DFT-r2SCAN run on AgF2H [P63/mmc] finished: volumetric mass density = 4.362 g/cm3, average nearest-neighbor distance = 1.466 angstrom, shortest H nearest-neighbour distance = 1.135 angstrom, largest H–ligand distance in the first coordination shell = 1.135 angstrom
r²SCAN+D3(BJ) run on Pt3SeS3Te2 [P3m1], -1.2% biaxial strain in the (0001) plane finished: unit cell dimension a = 3.713 angstrom, lattice parameter c = 15.51 angstrom, volumetric mass density = 9.108 g/cm3, average nearest-neighbor distance = 2.500 angstrom, shortest Te nearest-neighbour distance = 2.607 angstrom, largest Te–ligand distance in the first coordination shell = 2.612 angstrom
DFT-PBEsol run on SrMgZrPt2 [I-4m2] (remark: without LO-TO splitting) finished: maximum zone-center phonon frequency (no LO-TO splitting) = 299 cm^-1
EAM (force field) run on Co4CuAgAl2 [Cmmm], +3% biaxial strain in the (001) plane (remark: without LO-TO splitting) finished: maximum zone-center phonon frequency (no LO-TO splitting) = 332 cm^-1
DFT-PBEsol run on Na5CuO2Te [P4/mmm] (remark: without LO-TO splitting) finished: maximum zone-center phonon frequency (no LO-TO splitting) = 643 cm^-1
MS1 run on ordered CdBr0.25Cl1.75 [Pm] (remark: doubtful: it includes the strain energy of another functional's geometry) finished: ΔH_mix relative to CdBr2 (R-3m) and CdCl2 (R-3m) = 1.070 meV atom⁻¹
DFT (LDA) run on HgZn3S2Se2 [Pm], +3% uniaxial strain along [100] finished: cell volume per atom = 22 A^3/atom
r²SCAN+D3(BJ) run on Nb2SiGeSe2 [P-4m2] finished: average DOS within approximately ±0.4 eV of the Fermi level = 0.421 states/eV per atom, ω_max(Γ) of the simulation cell = 439.4 cm^-1